formula, case, functional, remark, "impurity segregation energy at its preferred segregation site, relative to its preferred site in bulk ruthenium (negative if bound) [eV]"
S at the (112̄1)[11̄00] symmetric tilt grain boundary in hcp Ru, boundary loaded with 1.19 solute atoms per nm², r2SCAN meta-GGA, this method missed its lab check, -1.40